DFT results

## Ag/WC(0001) (W-terminated, clean), single adatom
r²SCAN+rVV10 results
d_min(adatom–W) at the saddle point of the lowest-energy hopping path: 2.70 Å
height above the topmost atom of the clean surface at the saddle point of the lowest-barrier hop: 2.24 Å
Bader charge at the transition state of the lowest-barrier hop: -0.15 e
size of the adatom's Hirshfeld spin moment at the activated state of the easiest hop: 0.00 Bohr magnetons

## one Ti atom adsorbed on the W(110) slab with an applied equibiaxial tensile strain of 1.5%
r²SCAN+rVV10 results
shortest distance to an W atom at the most stable adsorption site: 2.56 Å
adatom z coordinate at its ground-state site, with the clean surface's topmost atom at z = 0: 1.97 Å
Bader partial charge at the energetically preferred site: 0.83 e
absolute Hirshfeld spin moment of the adatom at its most stable site: 1.21 Bohr magnetons